First-principles data

elementary step Si2Cl6* → SiCl2SiCl3* + Cl* at the Co/Si-terminated (100) surface of CoSi by r2SCAN+rVV10//rev-vdW-DF2 (remark: not checked against measurements; an adsorbate has partly split; the slab's lower magnetic state isn't used) -> reaction energy (each species adsorbed separately) -1.06 eV
the reaction AlH2I* → AlHI* + H* on Al-terminated Al3Ta(110) by optB88-vdW//rev-vdW-DF2 (remark: this method puts whole depositions too far uphill) -> reaction energy (each species adsorbed separately) 0.73 eV
elementary step cyclo[CH(O)CHCH2CHCHCH]* → cyclo[CCH(O)CHCH2CHCH]* + H* on the Ir(211) surface by r2SCAN+rVV10//rev-vdW-DF2 (remark: not checked against measurements) -> reaction energy (each species adsorbed separately) -0.12 eV
the reaction Ir(acac)(CO)* → Ir(CO)* + acac* on Al/Ir-terminated IrAl(110), acac: acetylacetonate by optB88-vdW//rev-vdW-DF2 (remark: this method puts whole depositions too far uphill) -> reaction energy (each species adsorbed separately) -0.01 eV
hydrogenated amorphous silicon carbonitride (SiCN:H) with 39% H (modelled as Si36N22C28H54), reaction Si-C + HF → Si-F + H-C of one molecule with one Si-C bond, mean over 3 typical bonds by r2SCAN on r2SCAN+rVV10 geometries (remark: the same calculation in r2SCAN+rVV10 missed its lab check on reaction energies; the glass is a bond-switching model) -> reaction energy (from the free gas and the empty glass, negative if favourable) -0.19 eV
CH2C(O)CHC(C)O* → CH2C(O)CC(C)O* + H* on Mo(321) by RPBE//rev-vdW-DF2 (remark: not checked against measurements) -> reaction energy (each species adsorbed separately) 0.12 eV
the reaction CH2CH2CHC* → CHCH2CHC* + H* on Rh(211) by rev-vdW-DF2 (remark: not checked against measurements) -> reaction energy (each species adsorbed separately) -0.15 eV
bare TiN(100), reaction [C5H7O2]* + TiCl4 → Cl* + [C5H7O2]TiCl3* at a full inhibitor layer of acetylacetone (enol) (bound by Hacac → C5H7O2* + ½ H2; 3.4 per nm²), 1.78 nm² cell by r2SCAN+rVV10 (remark: not checked against measurements; in the adsorbed product the ligand only bridges to the surface; other bonds change too) -> reaction energy (from the separated reactants to the adsorbed products) -0.76 eV
clean Cu(111), reaction Hhfac → hfac* + H* (by O-H scission; Hhfac = hexafluoroacetylacetone (enol)), in-plane cell area 0.88 nm² by r2SCAN+rVV10 (remark: not checked against measurements) -> reaction energy (from the separated reactants to the adsorbed products) -1.12 eV
clean Ru(0001), reaction [C3H7O]* + Ru(EtCp)2 → EtCp* + [C3H7O]Ru(EtCp) (Ru(EtCp)2 = bis(ethylcyclopentadienyl)ruthenium) at a full inhibitor layer of isopropanol (bound by iPrOH → C3H7O* + ½ H2; 3.8 per nm²), in-plane cell area 1.57 nm² by optB88-vdW//r2SCAN+rVV10 (remark: not checked against measurements; the separated products may be too high) -> reaction energy (from the separated reactants to the separated products) 2.00 eV
WO(OH)Cl2* → WO2Cl2* + H* on W(110) by r2SCAN+rVV10//rev-vdW-DF2 (remark: this method puts whole depositions too far uphill; a pose with a barely broken bond is lower) -> reaction energy (each species adsorbed separately) -0.84 eV
AlN(0001), with NH2 on three in four of the top Al atoms and NH3 on the rest, reaction N-H* + HfCp2Cl2 → N-Hf(C5H5)Cl2* + CpH (with that N pulled off the surface, so that the unit has no bond to the surface; HfCp2Cl2 = dichlorobis(cyclopentadienyl)hafnium), 1.00 nm² cell by HSE06-D3(BJ)//r2SCAN+rVV10 (remark: not checked against measurements; a product has no bond to the surface, and might desorb; the polar slab has an unscreened field) -> reaction energy (from the separated reactants to the adsorbed products) 1.38 eV, reaction energy (from the separated reactants to the separated products) 1.84 eV, desorption energy of the gaseous product 0.46 eV